[r2SCAN+rVV10] Cd5OS4 (space group I-4), (132) surface: γ_surf = 0.64 J m⁻²
[r2SCAN+rVV10] Ag2HgGeSe2S2 (space group C2): minimum swap energy ΔE_swap over pairs of unlike atoms = 0.11 eV
[r2SCAN+rVV10] BiSiTe3 (space group R-3): heat of formation = -0.22 eV/atom
[r2SCAN+rVV10, against HSE06's band edges] Cs3InAs2 (space group Ibam), H in an interstitial position: ionization energy of the deepest defect level, measured from the nearer band edge = 0.33 eV, donor ionisation energy (E_C − E_D) = 0.33 eV, acceptor transition level relative to the valence band maximum = 0.85 eV, formation energy of interstitial H⁺ with the Fermi level at the valence band maximum = 0.25 eV
[DFT (r2SCAN)] LuSc2N3 (space group P-3m1): bulk modulus B_0 = 203 GPa
[hybrid DFT (HSE06)] SrYCuTe3 (space group Cmcm): calculated E_g (direct) = 1.52 eV
[DFT (r2SCAN)] GeIrO4 (space group Cmmm): heat of formation = -1.28 eV/atom
[r2SCAN+U] Ti2VO4 (space group C2/m), neutral vanadium-site vacancy: vacancy-induced Δμ_tot = -5 μ_B